DFT results

Ag3InAl2Se6 (space group I-4) was studied in r2SCAN+rVV10 and r2SCAN, where its second-order elastic constant C16 equals 0.3 GPa. Nd(ClO4)3 (space group P63/m) was studied in r²SCAN, where its high-frequency relative permittivity equals 2.54, its ε_0 − ε_∞ equals 3.75, its n equals 1.59, its linear birefringence equals 0.044, its below-bandgap Fresnel reflectance equals 0.053 and its electronic polarisability equals 17.9 Å³ per formula unit. 6H-perovskite Ru2GdBa3O9 was studied in r²SCAN, where its single-axis rms displacement u_rms (Ba, 0 K) equals 0.039 Å, its single-axis rms displacement u_rms (Gd, 0 K) equals 0.029 Å, its single-axis rms displacement u_rms (Ru, 0 K) equals 0.030 Å and its single-axis rms displacement u_rms (O, 0 K) equals 0.063 Å. Within HSE06 with spin–orbit coupling, electrons in TaMoN (space group P4/nmm) is found to have a thermoelectric power at 600 K and a carrier density of 1e+18 cm⁻³ of 5 uV/K, a thermoelectric power at 600 K and a carrier density of 1e+19 cm⁻³ of 5 uV/K, a thermoelectric power at 600 K and a carrier density of 1e+20 cm⁻³ of 6 uV/K and a thermoelectric power at 600 K and a carrier density of 1e+21 cm⁻³ of 10 uV/K. Hole-type charge carriers in MgSeO3 (space group Pnma, No. 62) was studied in HSE06 with spin–orbit coupling, where its thermoelectric power at 600 K and a carrier density of 1e+18 cm⁻³ equals 745 uV/K, its thermoelectric power at 600 K and a carrier density of 1e+19 cm⁻³ equals 547 uV/K, its thermoelectric power at 600 K and a carrier density of 1e+20 cm⁻³ equals 349 uV/K and its thermoelectric power at 600 K and a carrier density of 1e+21 cm⁻³ equals 160 uV/K. Within r2SCAN+rVV10, MnGaSe3 (space group Cmc21) (at 300 K) is found to have a median group velocity v_g of the heat carriers in the most thermally resistive direction of 1.1 km s⁻¹ and a median relaxation time of heat-carrying phonons along the lowest-κ direction of 35 ps. TiZr3O8 (space group I-42m, No. 121) was studied in r²SCAN (remark: has imaginary modes), where its most negative phonon frequency equals -18 cm-1, its highest lattice vibrational frequency equals 799 cm-1 and its highest LO phonon frequency at Γ equals 799 cm-1. CdHgS2 (space group Pna21, No. 33) was studied in r2SCAN+rVV10, where its Hg phonon band center equals 56 cm-1, its Cd phonon band center equals 98 cm-1 and its S phonon band center equals 245 cm-1.